Simulation summary

| crystal | system | theory | remark | Ea from the adsorbed state [eV] | ETS − E(separated reactants) [eV] | energy barrier of the reverse step [eV] | Ea,overall (largest energy increase from any state to a later one) [eV] |
|---|---|---|---|---|---|---|---|
| otherwise H-passivated Ge(001)-2×1 surface | reaction SiHCl3(g) → SiCl3* + H* (dissociative adsorption; SiCl3 goes to the Sn atom and H to the Ge atom) at the two atoms of one dimer (bare Ge and bare Sn), surface cell area 2.56 nm² | r²SCAN+rVV10 | this method missed its lab check on barriers | 0.77 | 0.33 | 1.87 | 0.77 |